AlFeLa2O6 (I4/m), (100) face, 8.1 Å thin film
functional: SOGGA
remark: not the ground state
maximum local spin moment: 3.950 μB

β-Si3N4 (P63/m), Nb-on-Si substitution (Nb_Si), x_Nb = 16.7%
functional: DFT-PBEsol
remark: doubtful: differences from other cells or methods may come from unequal k-meshes, smearings or other settings
maximum local spin moment: 0.099 μB

NaBrF2 (P63/mmc), Te-on-Br substitution (Te_Br), on 1 of 8 sublattice sites
functional: DFT-r2SCAN
maximum local spin moment: 0.475 μB

2H-VSe2
functional: r2SCAN+D3(BJ)
maximum local spin moment: 1.102 μB

MnYLaKO5 (Imm2)
functional: HISS
maximum local spin moment: 3.425 μB

UPO4Cl (Cmcm)
functional: DFT-HSE06
maximum local spin moment: 1.667 μB

BaVF6 (R-3m), (11-20) surface, 11.1 Å film
functional: DFT-r2SCAN
maximum local spin moment: 0.832 μB

VCs2F4 (I4/mmm), (100) face, 4.2 Å thin film
functional: DFT-HSE06
remark: not the ground state
maximum local spin moment: 2.394 μB

MnAg2MgO4 (P2/m)
functional: TASK
maximum local spin moment: 3.190 μB

MoNa4N2O2 (P-1), Cl-on-O substitution (Cl_O) (4-fold site), on 1 of 8 sublattice sites
functional: DFT-r2SCAN
remark: doubtful: differences from other cells or methods may come from unequal k-meshes, smearings or other settings
maximum local spin moment: 0.340 μB

thortveitite-type Co2As2O7
functional: r2SCAN+rVV10
maximum local spin moment: 2.672 μB

Ba5Co5O14 (P-3m1)
functional: r2SCAN+rVV10
maximum local spin moment: 2.894 μB